Simulation summary

We ran DFT (PBEsol) on Mo6PtGa in Pm-3 and found that its density of states within about 0.4 eV of the Fermi energy is 0.680 states/eV per atom.